According to VASP (PBE, initial state), the O-bridged dimer NC-Si-O-Si-H (ε = +0.5%) has a N 1s shift of -0.49 eV and a Si 2p shift of the left atom of 0.77 eV.